| formula | system | method | remark | result |
|---|---|---|---|---|
| isolated neutral Be–Pb atom pair | lowest state found, head-on (180° c.m. scattering), c.m. energies | scalar-relativistic LDA | not checked against measurements; lacks spin-orbit coupling, which matters here | minimum approach distance at an energy of 1 eV 1.740 Å; minimum approach distance at an energy of 3 eV 1.620 Å; minimum approach distance at an energy of 10 eV 1.394 Å; minimum approach distance at an energy of 30 eV 1.126 Å; minimum approach distance at an energy of 100 eV 0.845 Å |
| an isolated pair of neutral Se and Mo atoms | lowest electronic state found, head-on collision, by centre-of-mass energy | scalar-relativistic r2SCAN | not checked against measurements | minimum approach distance at an energy of 1 eV 1.807 Å; minimum approach distance at an energy of 3 eV 1.737 Å; minimum approach distance at an energy of 10 eV 1.591 Å; minimum approach distance at an energy of 30 eV 1.390 Å; minimum approach distance at an energy of 100 eV 1.123 Å; minimum approach distance at an energy of 300 eV 0.871 Å |
| isolated neutral B–Ca atom pair | lowest state found, head-on (180° c.m. scattering), c.m. energies | scalar-relativistic ωB97M-V | not checked against measurements | minimum approach distance at an energy of 1 eV 1.823 Å; minimum approach distance at an energy of 3 eV 1.610 Å; minimum approach distance at an energy of 10 eV 1.241 Å; minimum approach distance at an energy of 30 eV 0.972 Å; minimum approach distance at an energy of 100 eV 0.725 Å; minimum approach distance at an energy of 300 eV 0.4941 Å |
| isolated neutral Ag–Cs atom pair | lowest state found, head-on (180° c.m. scattering), c.m. energies | scalar-relativistic ωB97M-V | not checked against measurements | minimum approach distance at an energy of 1000 eV 0.730 Å; minimum approach distance at an energy of 3000 eV 0.527 Å |
| isolated neutral Ca–Ir atom pair | lowest state found, head-on (180° c.m. scattering), c.m. energies | scalar-relativistic PBE0 | not checked against measurements; lacks spin-orbit coupling, which matters here | minimum approach distance at an energy of 1 eV 1.712 Å; minimum approach distance at an energy of 3 eV 1.633 Å; minimum approach distance at an energy of 10 eV 1.485 Å; minimum approach distance at an energy of 30 eV 1.303 Å; minimum approach distance at an energy of 100 eV 1.066 Å |
| an isolated pair of neutral He and Be atoms | lowest electronic state found, head-on collision, by centre-of-mass energy | scalar-relativistic CCSD(T) | not checked against measurements | minimum approach distance at an energy of 1000 eV 0.0790 Å |
| an isolated pair of neutral Ge and Pd atoms | lowest electronic state found, head-on collision, by centre-of-mass energy | scalar-relativistic Hartree-Fock | not checked against measurements | minimum approach distance at an energy of 1 eV 1.891 Å; minimum approach distance at an energy of 3 eV 1.778 Å; minimum approach distance at an energy of 10 eV 1.574 Å; minimum approach distance at an energy of 30 eV 1.356 Å; minimum approach distance at an energy of 100 eV 1.108 Å; minimum approach distance at an energy of 300 eV 0.870 Å |
| an isolated pair of neutral S and In atoms | lowest electronic state found, head-on collision, by centre-of-mass energy | scalar-relativistic PBE0 | not checked against measurements | minimum approach distance at an energy of 1000 eV 0.567 Å; minimum approach distance at an energy of 3000 eV 0.384 Å |
| isolated neutral Lu–Os atom pair | lowest state found, head-on (180° c.m. scattering), c.m. energies | scalar-relativistic ωB97M-V | not checked against measurements | minimum approach distance at an energy of 300 eV 0.973 Å; minimum approach distance at an energy of 1000 eV 0.754 Å; minimum approach distance at an energy of 3000 eV 0.575 Å |
| isolated neutral Al–Nb atom pair | lowest state found, head-on (180° c.m. scattering), c.m. energies | scalar-relativistic CCSD(T) | not checked against measurements | minimum approach distance at an energy of 30 eV 1.290 Å; minimum approach distance at an energy of 100 eV 1.010 Å; minimum approach distance at an energy of 3000 eV 0.3368 Å |
| isolated neutral Rh–Au atom pair | lowest state found, head-on (180° c.m. scattering), c.m. energies | scalar-relativistic PBE0 | not checked against measurements | minimum approach distance at an energy of 1000 eV 0.741 Å; minimum approach distance at an energy of 3000 eV 0.544 Å |
| isolated neutral Li–V atom pair | lowest state found, head-on (180° c.m. scattering), c.m. energies | scalar-relativistic LDA | not checked against measurements | minimum approach distance at an energy of 1 eV 1.597 Å; minimum approach distance at an energy of 3 eV 1.388 Å; minimum approach distance at an energy of 10 eV 1.095 Å; minimum approach distance at an energy of 30 eV 0.865 Å; minimum approach distance at an energy of 100 eV 0.616 Å; minimum approach distance at an energy of 300 eV 0.4162 Å |
| isolated neutral As–Rb atom pair | lowest state found, head-on (180° c.m. scattering), c.m. energies | scalar-relativistic Hartree-Fock | not checked against measurements | minimum approach distance at an energy of 1 eV 2.540 Å; minimum approach distance at an energy of 3 eV 2.253 Å; minimum approach distance at an energy of 10 eV 1.781 Å; minimum approach distance at an energy of 30 eV 1.446 Å; minimum approach distance at an energy of 100 eV 1.121 Å; minimum approach distance at an energy of 300 eV 0.847 Å |
| an isolated pair of neutral Si and Sn atoms | lowest electronic state found, head-on collision, by centre-of-mass energy | scalar-relativistic PBE0 | not checked against measurements | minimum approach distance at an energy of 1000 eV 0.549 Å; minimum approach distance at an energy of 3000 eV 0.3712 Å |
| isolated neutral Kr–Hf atom pair | lowest state found, head-on (180° c.m. scattering), c.m. energies | scalar-relativistic CCSD(T) | not checked against measurements | minimum approach distance at an energy of 300 eV 0.925 Å; minimum approach distance at an energy of 1000 eV 0.681 Å |
| isolated neutral W–Tl atom pair | lowest state found, head-on (180° c.m. scattering), c.m. energies | scalar-relativistic MP2 | not checked against measurements; lacks spin-orbit coupling, which matters here; less sure, as one determinant describes the pair poorly | minimum approach distance at an energy of 1 eV 2.195 Å; minimum approach distance at an energy of 3 eV 2.057 Å; minimum approach distance at an energy of 10 eV 1.828 Å; minimum approach distance at an energy of 30 eV 1.575 Å |
| isolated neutral Si–Au atom pair | lowest state found, head-on (180° c.m. scattering), c.m. energies | scalar-relativistic r2SCAN | not checked against measurements | minimum approach distance at an energy of 1 eV 1.705 Å; minimum approach distance at an energy of 3 eV 1.639 Å; minimum approach distance at an energy of 10 eV 1.493 Å; minimum approach distance at an energy of 30 eV 1.297 Å; minimum approach distance at an energy of 100 eV 1.048 Å; minimum approach distance at an energy of 300 eV 0.817 Å |
| an isolated pair of neutral Ne and I atoms | lowest electronic state found, head-on collision, by centre-of-mass energy | scalar-relativistic LDA | not checked against measurements | minimum approach distance at an energy of 1 eV 2.118 Å; minimum approach distance at an energy of 3 eV 1.850 Å; minimum approach distance at an energy of 10 eV 1.526 Å; minimum approach distance at an energy of 30 eV 1.243 Å; minimum approach distance at an energy of 100 eV 0.975 Å; minimum approach distance at an energy of 300 eV 0.742 Å |
| an isolated pair of neutral Ne and Ir atoms | lowest electronic state found, head-on collision, by centre-of-mass energy | scalar-relativistic LDA | not checked against measurements; lacks spin-orbit coupling, which matters here | minimum approach distance at an energy of 1 eV 1.919 Å; minimum approach distance at an energy of 3 eV 1.656 Å; minimum approach distance at an energy of 10 eV 1.424 Å; minimum approach distance at an energy of 30 eV 1.204 Å; minimum approach distance at an energy of 100 eV 0.955 Å |
| isolated neutral V–Pt atom pair | lowest state found, head-on (180° c.m. scattering), c.m. energies | scalar-relativistic LDA | not checked against measurements; lacks spin-orbit coupling, which matters here | minimum approach distance at an energy of 1 eV 1.583 Å; minimum approach distance at an energy of 3 eV 1.540 Å; minimum approach distance at an energy of 10 eV 1.436 Å; minimum approach distance at an energy of 30 eV 1.281 Å; minimum approach distance at an energy of 100 eV 1.064 Å |
| isolated neutral Ga–Ge atom pair | lowest state found, head-on (180° c.m. scattering), c.m. energies | scalar-relativistic r2SCAN | not checked against measurements | minimum approach distance at an energy of 1 eV 1.788 Å; minimum approach distance at an energy of 3 eV 1.681 Å; minimum approach distance at an energy of 10 eV 1.485 Å; minimum approach distance at an energy of 30 eV 1.258 Å; minimum approach distance at an energy of 100 eV 1.004 Å; minimum approach distance at an energy of 300 eV 0.797 Å |
| isolated neutral Tc–Rh atom pair | lowest state found, head-on (180° c.m. scattering), c.m. energies | scalar-relativistic PBE0 | not checked against measurements | minimum approach distance at an energy of 1000 eV 0.686 Å; minimum approach distance at an energy of 3000 eV 0.4874 Å |
| isolated neutral Zr–Ag atom pair | lowest state found, head-on (180° c.m. scattering), c.m. energies | scalar-relativistic LDA | not checked against measurements | minimum approach distance at an energy of 1 eV 1.930 Å; minimum approach distance at an energy of 3 eV 1.831 Å; minimum approach distance at an energy of 10 eV 1.638 Å; minimum approach distance at an energy of 30 eV 1.413 Å; minimum approach distance at an energy of 100 eV 1.148 Å; minimum approach distance at an energy of 300 eV 0.916 Å |
| isolated neutral Ni–Sb atom pair | lowest state found, head-on (180° c.m. scattering), c.m. energies | scalar-relativistic Hartree-Fock | not checked against measurements | minimum approach distance at an energy of 3 eV 2.007 Å; minimum approach distance at an energy of 10 eV 1.674 Å; minimum approach distance at an energy of 30 eV 1.398 Å; minimum approach distance at an energy of 100 eV 1.110 Å; minimum approach distance at an energy of 300 eV 0.869 Å; minimum approach distance at an energy of 1000 eV 0.624 Å |
| an isolated pair of neutral P and W atoms | lowest electronic state found, head-on collision, by centre-of-mass energy | scalar-relativistic PBE0 | not checked against measurements; lacks spin-orbit coupling, which matters here | minimum approach distance at an energy of 1 eV 1.681 Å; minimum approach distance at an energy of 3 eV 1.627 Å; minimum approach distance at an energy of 10 eV 1.497 Å; minimum approach distance at an energy of 30 eV 1.304 Å; minimum approach distance at an energy of 100 eV 1.042 Å; minimum approach distance at an energy of 300 eV 0.806 Å |
| isolated neutral Xe–Hg atom pair | lowest state found, head-on (180° c.m. scattering), c.m. energies | scalar-relativistic PBE0 | not checked against measurements | minimum approach distance at an energy of 1000 eV 0.784 Å; minimum approach distance at an energy of 3000 eV 0.575 Å |
| an isolated pair of neutral Cd and Xe atoms | lowest electronic state found, head-on collision, by centre-of-mass energy | scalar-relativistic LDA | not checked against measurements | minimum approach distance at an energy of 1 eV 2.572 Å; minimum approach distance at an energy of 3 eV 2.243 Å; minimum approach distance at an energy of 10 eV 1.881 Å; minimum approach distance at an energy of 30 eV 1.567 Å; minimum approach distance at an energy of 100 eV 1.251 Å; minimum approach distance at an energy of 300 eV 0.996 Å |
| isolated neutral Ar–Pb atom pair | lowest state found, head-on (180° c.m. scattering), c.m. energies | scalar-relativistic CCSD(T) | not checked against measurements; lacks spin-orbit coupling, which matters here | minimum approach distance at an energy of 1 eV 2.396 Å; minimum approach distance at an energy of 3 eV 2.118 Å; minimum approach distance at an energy of 10 eV 1.791 Å; minimum approach distance at an energy of 30 eV 1.488 Å; minimum approach distance at an energy of 100 eV 1.158 Å |
| isolated neutral Mg–Sb atom pair | lowest state found, head-on (180° c.m. scattering), c.m. energies | scalar-relativistic r2SCAN | not checked against measurements | minimum approach distance at an energy of 1 eV 2.104 Å; minimum approach distance at an energy of 3 eV 1.923 Å; minimum approach distance at an energy of 10 eV 1.635 Å; minimum approach distance at an energy of 30 eV 1.318 Å; minimum approach distance at an energy of 100 eV 1.012 Å; minimum approach distance at an energy of 300 eV 0.775 Å |
| isolated neutral Zn–Se atom pair | lowest state found, head-on (180° c.m. scattering), c.m. energies | scalar-relativistic MP2 | not checked against measurements | minimum approach distance at an energy of 1000 eV 0.582 Å; minimum approach distance at an energy of 3000 eV 0.4047 Å |
| an isolated pair of neutral Sn and Sb atoms | lowest electronic state found, head-on collision, by centre-of-mass energy | scalar-relativistic ωB97M-V | not checked against measurements | minimum approach distance at an energy of 1 eV 2.047 Å; minimum approach distance at an energy of 3 eV 1.948 Å; minimum approach distance at an energy of 10 eV 1.761 Å; minimum approach distance at an energy of 30 eV 1.526 Å; minimum approach distance at an energy of 100 eV 1.243 Å; minimum approach distance at an energy of 300 eV 0.997 Å |
| an isolated pair of neutral Li and S atoms | lowest electronic state found, head-on collision, by centre-of-mass energy | scalar-relativistic LDA | not checked against measurements | minimum approach distance at an energy of 1 eV 1.392 Å; minimum approach distance at an energy of 3 eV 1.302 Å; minimum approach distance at an energy of 10 eV 1.107 Å; minimum approach distance at an energy of 30 eV 0.836 Å; minimum approach distance at an energy of 100 eV 0.582 Å; minimum approach distance at an energy of 300 eV 0.397 Å |